DFT results

Compound, System, Method, Remark, Relative enthalpy ΔH at 298 K (isolated reactants taken as zero) [kJ mol⁻¹]
entrance-channel complex of the gas-phase Rh(CH2CHCH2)(CO)2 + BH3 → RhH(CO)2 + BH2CH2CHCH2 exchange reaction, 2S+1 = 1, r2SCAN-D4//ωB97X-D3(BJ), not checked against measurements, -56.9